Simulation summary

According to PBE, Se2 Sn3 Te1 (100) in Immm, No. 71 (4.4 Å thick) has an E$_{vac}$ − E$_{VBM}$ of 4.37 eV. According to PBEsol+D3, a freestanding sheet of CdCl$_{2}$ (cadmium dichloride) in R-3m, No. 166 (3 layers thick) has an E$_{vac}$ − E$_{VBM}$ of 7.70 eV.